formula & system & functional & remark & Ir 4f7/2 binding energy (referenced to the Fermi level, calibrated to one measured line) [eV] & Ir 4f7/2 core-level shift with respect to the substrate line [eV] & Ir 4f7/2 CLS in the initial-state approximation, relative to the substrate peak [eV] & screening component of the substrate-referenced iridium 4f7/2 binding-energy shift [eV] \\
\hline
bare Ir(111) & surface Ir atom (bonded to 9 Ir, and to W of the adsorbate; level with the adsorbate-free surface's top heavy atom; one of 3 alike) beside the adsorbed product of the step W(CO)5* → W(CO)4* + CO* (earlier: W(CO)6 dissociates at its bond to CO), coverage 0.98 per nm² & r2SCAN ΔSCF on r2SCAN+rVV10 geometries & its lab check passed, but had no case like this; the product may have lower forms & 60.49 & -0.32 & -0.38 & 0.06 \\